DFT results

Within DFT-PBEsol, Zn substituting for Tl in LiCa2Tl (Fm-3m) (1 in 8) is found to have a cell length a of 7.595 angstrom, a mean dopant-site bond length (CN = 8) of 3.253 angstrom and a relative variation of the volume per atom of -0.646 %. chalcopyrite MgSnAs₂ was studied in DFT-r2SCAN, where its cell length a equals 6.088 angstrom, its c-axis lattice parameter equals 11.93 angstrom, its crystallographic density Dx equals 4.402 g/cm3, its average nearest-neighbor distance equals 2.618 angstrom and its min. internuclear distance equals 2.617 angstrom.